Computed values

- KLuS₂ (potassium lutetium sulfide) in R3̄m: r²SCAN electron band mass 0.52 m0
- Mg₂In₂S₃Te₂ in P3̄m1: DFT-LDA electron band mass 0.27 m0
- In₂TiF₆ in P3̄m1: TM (remark: doubtful) electron band mass 4.47 m0
- In₃Al₂P₄Sb in R3m: mTASK electron band mass 0.16 m0
- BaAl₂Sn₂O₈ in P3̄: r²SCAN electron band mass 0.47 m0
- rhombohedral molybdenum disulfide: rev-vdW-DF2 electron band mass 0.64 m0; vs experiment: MoS2 (P63/mmc): electron mass 0.85 m_e (approximate, electron-doped surface layer, density of order 1e13 cm-2, ARPES)
- CdZn₂Se₂Te in P3m1: r²SCAN electron band mass 0.10 m0
- HfZrMo4O16 in C2, +1% biaxial strain in the (001) plane: WC electron band mass 1.64 m0